First-principles data

Formula, Case, Functional, Remark, O K-edge XAS onset shift vs. the same atom in the defect-free structure [eV], Shift in the center of gravity of the O K-edge absorption relative to the same atom without the defect [eV]
"InGaZnO4 (amorphous, low density, 4.75 g/cm³)", "O atom (of a hydroxyl; neighbours In at 2.18 Å (which has 5 O), In at 2.20 Å (6 O); H at 0.970 Å; 0.97 Å from the defect) at interstitial H (charge +1; as a hydroxyl; nearest metals In at 2.6 Å, In at 2.6 Å, Ga at 2.8 Å, Zn at 3.4 Å and In at 3.5 Å)", LAK with a full core hole on r2SCAN geometries, such values missed their lab check; a learned potential made the glass, 2.29, 1.36